Nb3V (space group #63)
functional: r²SCAN
mean atoms-in-molecules (AIM) basin volume for Nb: 18.1 Å^3
mean atoms-in-molecules (AIM) basin volume for V: 14.4 Å^3

Ho5Pt3 (space group #193)
functional: r²SCAN
mean atoms-in-molecules (AIM) basin volume for Ho: 18.1 Å^3
mean atoms-in-molecules (AIM) basin volume for Pt: 30.9 Å^3

τ-zirconium hydrogen phosphate
functional: r²SCAN
mean atoms-in-molecules (AIM) basin volume for Zr: 9.9 Å^3
mean atoms-in-molecules (AIM) basin volume for H: 2.2 Å^3
mean atoms-in-molecules (AIM) basin volume for P: 2.8 Å^3
mean atoms-in-molecules (AIM) basin volume for O: 17.7 Å^3

Cu2NiSiS4 (space group Fmm2)
functional: r²SCAN
mean atoms-in-molecules (AIM) basin volume for Cu: 13.2 Å^3
mean atoms-in-molecules (AIM) basin volume for Ni: 13.0 Å^3
mean atoms-in-molecules (AIM) basin volume for Si: 6.1 Å^3
mean atoms-in-molecules (AIM) basin volume for S: 23.4 Å^3

FrMnCl3 (space group P63/mmc)
functional: r2SCAN+U+rVV10
mean atoms-in-molecules (AIM) basin volume for Fr: 40.9 Å^3
mean atoms-in-molecules (AIM) basin volume for Mn: 11.0 Å^3
mean atoms-in-molecules (AIM) basin volume for Cl: 30.4 Å^3

Ag3LaMg2 (space group #123)
functional: r²SCAN
mean atoms-in-molecules (AIM) basin volume for La: 24.1 Å^3
mean atoms-in-molecules (AIM) basin volume for Mg: 6.5 Å^3
mean atoms-in-molecules (AIM) basin volume for Ag: 29.2 Å^3

Cu2InSc (space group #194)
functional: r²SCAN
mean atoms-in-molecules (AIM) basin volume for Sc: 11.8 Å^3
mean atoms-in-molecules (AIM) basin volume for Cu: 16.3 Å^3
mean atoms-in-molecules (AIM) basin volume for In: 22.1 Å^3

Pb3SnTe4 (space group P4/mmm)
functional: r2SCAN+rVV10
mean atoms-in-molecules (AIM) basin volume for Pb: 27.4 Å^3
mean atoms-in-molecules (AIM) basin volume for Sn: 26.7 Å^3
mean atoms-in-molecules (AIM) basin volume for Te: 39.9 Å^3

MoPtTa6 (space group #139)
functional: r²SCAN
mean atoms-in-molecules (AIM) basin volume for Ta: 16.4 Å^3
mean atoms-in-molecules (AIM) basin volume for Mo: 17.8 Å^3
mean atoms-in-molecules (AIM) basin volume for Pt: 21.8 Å^3

CrSnF4 (space group C2/c)
functional: r2SCAN+U
mean atoms-in-molecules (AIM) basin volume for Cr: 10.9 Å^3
mean atoms-in-molecules (AIM) basin volume for Sn: 21.3 Å^3
mean atoms-in-molecules (AIM) basin volume for F: 13.6 Å^3

Mg2Pd3Au4 (space group C2/m)
functional: r²SCAN
mean atoms-in-molecules (AIM) basin volume for Mg: 5.5 Å^3
mean atoms-in-molecules (AIM) basin volume for Pd: 18.3 Å^3
mean atoms-in-molecules (AIM) basin volume for Au: 20.3 Å^3

B3BaCsO6 (space group #150)
functional: r²SCAN
mean atoms-in-molecules (AIM) basin volume for Cs: 35.8 Å^3
mean atoms-in-molecules (AIM) basin volume for Ba: 23.8 Å^3
mean atoms-in-molecules (AIM) basin volume for B: 1.7 Å^3
mean atoms-in-molecules (AIM) basin volume for O: 17.2 Å^3

Ge2SbSr2 (space group #127)
functional: r2SCAN+rVV10
mean atoms-in-molecules (AIM) basin volume for Sr: 19.9 Å^3
mean atoms-in-molecules (AIM) basin volume for Ge: 30.1 Å^3
mean atoms-in-molecules (AIM) basin volume for Sb: 38.2 Å^3

C8H20AgBiI5N (space group #2)
functional: r2SCAN+rVV10
mean atoms-in-molecules (AIM) basin volume for Ag: 23.6 Å^3
mean atoms-in-molecules (AIM) basin volume for Bi: 24.9 Å^3
mean atoms-in-molecules (AIM) basin volume for C: 8.8 Å^3
mean atoms-in-molecules (AIM) basin volume for N: 7.2 Å^3
mean atoms-in-molecules (AIM) basin volume for H: 6.4 Å^3
mean atoms-in-molecules (AIM) basin volume for I: 48.9 Å^3

AlAs2KRb2 (space group #72)
functional: r2SCAN+rVV10
mean atoms-in-molecules (AIM) basin volume for Rb: 32.3 Å^3
mean atoms-in-molecules (AIM) basin volume for K: 21.9 Å^3
mean atoms-in-molecules (AIM) basin volume for Al: 8.5 Å^3
mean atoms-in-molecules (AIM) basin volume for As: 48.1 Å^3

BaF6TlV (space group #156)
functional: r2SCAN+U
mean atoms-in-molecules (AIM) basin volume for Tl: 24.1 Å^3
mean atoms-in-molecules (AIM) basin volume for Ba: 23.1 Å^3
mean atoms-in-molecules (AIM) basin volume for V: 7.7 Å^3
mean atoms-in-molecules (AIM) basin volume for F: 13.3 Å^3

Mg9Pd2Y (space group #141)
functional: r²SCAN
mean atoms-in-molecules (AIM) basin volume for Y: 23.2 Å^3
mean atoms-in-molecules (AIM) basin volume for Mg: 11.3 Å^3
mean atoms-in-molecules (AIM) basin volume for Pd: 55.6 Å^3

La5Mg4In4 (space group I4/m)
functional: r²SCAN
mean atoms-in-molecules (AIM) basin volume for La: 29.7 Å^3
mean atoms-in-molecules (AIM) basin volume for Mg: 12.0 Å^3
mean atoms-in-molecules (AIM) basin volume for In: 47.9 Å^3

La2O7ScTa (space group #74)
functional: r²SCAN
mean atoms-in-molecules (AIM) basin volume for La: 18.0 Å^3
mean atoms-in-molecules (AIM) basin volume for Sc: 8.6 Å^3
mean atoms-in-molecules (AIM) basin volume for Ta: 9.1 Å^3
mean atoms-in-molecules (AIM) basin volume for O: 14.0 Å^3

CrF4 (chromium tetrafluoride) (space group #109)
functional: r2SCAN+U
mean atoms-in-molecules (AIM) basin volume for Cr: 6.5 Å^3
mean atoms-in-molecules (AIM) basin volume for F: 13.3 Å^3

CoNi2Sc8 (space group #12)
functional: r²SCAN
mean atoms-in-molecules (AIM) basin volume for Sc: 13.9 Å^3
mean atoms-in-molecules (AIM) basin volume for Co: 36.9 Å^3
mean atoms-in-molecules (AIM) basin volume for Ni: 32.6 Å^3

V2O5 (vanadium pentoxide) (space group #55)
functional: r²SCAN
mean atoms-in-molecules (AIM) basin volume for V: 7.2 Å^3
mean atoms-in-molecules (AIM) basin volume for O: 15.8 Å^3

Ba3CuSi2 (space group #62)
functional: r²SCAN
mean atoms-in-molecules (AIM) basin volume for Ba: 32.1 Å^3
mean atoms-in-molecules (AIM) basin volume for Cu: 20.8 Å^3
mean atoms-in-molecules (AIM) basin volume for Si: 39.4 Å^3

Be2Cl5Cs (space group #5)
functional: r2SCAN+rVV10
mean atoms-in-molecules (AIM) basin volume for Cs: 36.4 Å^3
mean atoms-in-molecules (AIM) basin volume for Be: 1.8 Å^3
mean atoms-in-molecules (AIM) basin volume for Cl: 30.9 Å^3